Q: What does r2SCAN give for B2 Cd3 O6 (P-1)?
A: The electron band mass is 0.40 m₀.

Q: What does r2SCAN give for F7 Na3 Pt1 (Cm)?
A: The electron band mass is 5.10 m₀.

Q: What does r2SCAN+rVV10 give for C16H13N3O5 (P21)?
A: The electron band mass is 13.00 m₀.

Q: What does r2SCAN give for F7 K3 Mg2 (I4/mmm)?
A: The electron band mass is 0.63 m₀.

Q: What does r2SCAN+rVV10 give for Ba1 Cs2 Np1 Se4 (P2/m)?
A: The electron band mass is 7.20 m₀.

Q: What does r2SCAN+rVV10 give for C13H11NOS (P21)?
A: The electron band mass is 4.10 m₀.

Task: estimate the r2SCAN result for CuAu-ordered Ga2AsP (P-4m2).
Answer: electron band mass 0.33 m₀

Q: What does r2SCAN+rVV10 give for Cs2Na2USe4 (C2/m)?
A: The electron band mass is 46.00 m₀.